Computed values

We ran a mean-field microkinetic model on rev-vdW-DF2 (worse than guessing on published processes) on three-step thermal ALD of Mo on the Mo(111) surface with sequential MoCl4, O2 and H2 exposures (doses: 10 Pa for 2 s then 100 Pa for 10 s then 100 Pa for 10 s, with 5 s purges) (remark: this model missed its lab check; saturation is unsure, as dense layers rebuild the surface; etching; that may be false, as this functional puts deposition too far uphill) and found that its net Mo GPC at 400 °C is -3.6 atoms/nm².